Compound  Symmetry  System  Theory  Remark  Result
baddeleyite-type hafnia  -  fluorine–strontium complex (F_O–Sr_Hf), charge 0, spin 1/2, on the O site with 3 Hf at a mean 2.08 Å, about C1 symmetry, nucleus: O with 2 Hf at 2.03 to 2.10 Å, 1 O at 2.09 Å and 1 Sr at 2.37 Å, with the most spin  HSE  this charge is never the stable one  ¹⁷O isotropic hyperfine coupling constant -54.6 MHz; anisotropic part b of the ¹⁷O hyperfine interaction (A∥ = a_iso + 2b) -91.2 MHz; oxygen-17 quadrupole coupling constant (QCC) -9.20 MHz; EFG asymmetry parameter η 0.28; Voronoi spin population of the atom 0.560 electrons; integrated s spin density inside the atomic PAW sphere 0.011 electrons
H-covered Ge(100)-p(2×1) with all dimers doubly occupied (one H per dimer Ge)  -  F atom (in HF, which has no bond to the surface; bonded to H; donating an H bond to F) of reacted F2 (split into HF (with H from the slab, with no bond to the surface) and F (on Ge)), at a coverage of 0.78/nm²  r²SCAN ΔSCF on r²SCAN+rVV10 geometries  other products may be lower  F 1s core-level binding energy (CLBE, from the surface's pre-adsorption vacuum level, aligned to one measured peak) 690.65 eV
amorphous In-Ga-Zn oxide (In:Ga:Zn = 2:1:1)  -  O atom (bonded to 3 In and 1 Ga; 3.30 Å from the defect) at an O vacancy holding two H (charge 0; as two H on metals; the missing O was bonded to 1 In, 2 Ga and 1 Zn; nearest metals Ga at 1.7 Å, Zn at 1.8 Å, In at 2.2 Å, Ga at 3.1 Å and In at 3.7 Å)  LAK on r²SCAN geometries  such values missed their lab check; a learned potential made the glass  ¹⁷O NMR quadrupolar coupling parameter C_Q -3.74 MHz
amorphous oxide with a metal composition of In:Ga:Zn = 2:1:3  -  O atom (bonded to 1 In, 1 Ga and 2 Zn; 3.07 Å from the defect) at an O vacancy (charge +2; the missing O was bonded to 2 In and 1 Zn; nearest metals In at 2.3 Å, In at 2.5 Å, Zn at 2.8 Å, Ga at 2.9 Å and Ga at 3.0 Å)  r²SCAN  such values missed their lab check; a learned potential made the glass  ¹⁷O NMR quadrupolar coupling parameter C_Q 3.33 MHz; EFG asymmetry parameter η 0.43
Si at the coincidence boundary between Mo (001) and TiN (001)  -  solute at an Mo site, 1.7 Å from the interface plane, 0.79 nm² of interface per solute atom, matching 8:9 surface unit cells, rotated 45°, TiN at -0.7% and -0.7% strain  r²SCAN  not checked against measurements; an idealized interface, with no sites tried inside the TiN  solute binding energy relative to a substitutional site in bulk Mo, negative if bound -1.14 eV
hexagonal boron nitride  -  aluminum–boron complex (Al_B–B_N), at the measured lattice, charge +3, spin 1/2, about Cs symmetry, nucleus: N with 4 B at 1.54 to 1.57 Å, 1.57 Å from the atom with the most spin  PBEsol on HSE06 geometries  -  isotropic ¹⁴N hfcc 3.47 MHz; axial part b of the ¹⁴N hyperfine interaction (A∥ = a_iso + 2b) 1.56 MHz; ¹⁴N nuclear quadrupole coupling constant 1.07 MHz; Voronoi spin population of the atom 0.024 electrons
Nd-doped tetragonal (P42/nmc) ZrO2 with Nd on 6.25% of cation sites and compensating vacancies on 1.56% of O sites  -  Zr30Nd2O63 SQS supercell, one configuration, matched to the polar phase's (111) plane at +2% biaxial strain, own lowest-energy orientation  r²SCAN+rVV10  not checked against measurements; the tetragonal cell is distorted, and is tetragonal only on average  pseudocubic lattice parameter, shortest axis 5.143 Å; intermediate pseudocubic lattice constant 5.145 Å; long-axis lattice parameter of the pseudocubic cell 5.273 Å
gaseous SbH2(OMe)  -  name: dihydrido(methoxo)antimony  binary-encounter-Bethe (BEB) theory on G0W0 levels//ωB97X-D3(BJ)  not checked against measurements  Maxwellian electron-impact ionization rate coefficient at Te = 2 eV 3.1e-16 m³/s; Maxwellian electron-impact ionization rate coefficient at Te = 3 eV 2.5e-15 m³/s; Maxwellian electron-impact ionization rate coefficient at Te = 5 eV 1.6e-14 m³/s; Maxwellian electron-impact ionization rate coefficient at Te = 10 eV 7.7e-14 m³/s
gas-phase ligand-exchange reaction Al(C2H5)2Cl + Zn(C2H5)2 → Al(C2H5)3 + Zn(C2H5)Cl  -  -  r²SCAN-D4//ωB97X-D3(BJ)  not checked against measurements; the saddle lies below the separated products  activation enthalpy ΔH‡ at 298 K for the singlet pathway from isolated reactants -14.8 kJ mol⁻¹
NH2/NH-terminated amorphous Si3N4 after structural rearrangement  -  one impact of a neutral 5 eV Cl atom, θ = 0° from the surface normal, impact parameter b = 1.12 Å (N, depth 4.2 Å) and 0.41 Å (Si, depth 5.2 Å), T_slab = 0 K, depth = 0 at the topmost host atom, negative above  r²SCAN molecular dynamics  one trajectory, not a mean; a learned potential made the glass  projectile depth d(t = 1.3 fs) -1.06 Å; projectile depth d(t = 13.3 fs) -0.40 Å; projectile depth d(t = 25.3 fs) 0.26 Å; projectile depth d(t = 37.3 fs) 0.92 Å; projectile depth d(t = 49.3 fs) 1.57 Å; projectile depth d(t = 61.3 fs) 2.20 Å
zinc-blende ZnS  F-43m  P on S's site, charge +3, C1 symmetry, local vibrational mode: the 3rd highest of 4 found about its light atoms, mostly of atoms other than the defect's P, in a phonon gap  r²SCAN  the defect has a further local mode, which wasn't calculated; the cell may be too small  squared amplitude of the normalised mass-weighted eigenvector on one S atom at a distance of 2.19 Å from the defect P 0.40; squared amplitude of the normalised mass-weighted eigenvector on one S atom at a distance of 2.17 Å from the defect P 0.13; mode kinetic energy fraction on the defect P 0.07; squared amplitude of the normalized mass-weighted eigenvector on a nearby Zn atom (larger value of 2 such atoms) 0.06; fraction of the mode's kinetic energy on a nearby Zn atom (smaller contribution of 2 such atoms) 0.04
H adatom on the mixed Co/Si-terminated CoSi(100) surface with 1.9 Cp per nm² preadsorbed  -  periodic surface cell of 1.56 square nanometres  RPBE//rev-vdW-DF2  the same calculation in rev-vdW-DF2 missed its lab check on clean surfaces; the clean surface's cell may differ in width  adsorption energy difference from the bare surface (positive if weaker) 0.01 eV